DFT results

We ran the Boltzmann equation for a metal (r²SCAN, scaled by Ziman's formula, with PBEsol's spin-orbit correction) on purple plague (AuAl2) (space group Fm-3m, no. 225) and found that its phonon-limited resistivity at 77 K by Ziman's formula in r2SCAN, with any correction for spin-orbit coupling is 0.86 μΩ cm. We ran r²SCAN+U on trigonal Al4V2O9 (space group P-3c1, no. 165) and found that its shear modulus is 128 GPa and its Young's modulus is 328 GPa. When Pr3O4Br (space group Cmcm) is calculated with HSE06 (remark: 4f levels left out), the computed band gap is 5.24 eV. We ran r2SCAN on Mn5GeSi2 (space group Amm2) and found that its width of the hyperbolic range of photon energy is 0.00 eV, its chroma C* is 4, its lightness L* is 77, its redness a* is 1, its yellowness b* is 4 and its least plasma energy over polarisations is 2.78 eV.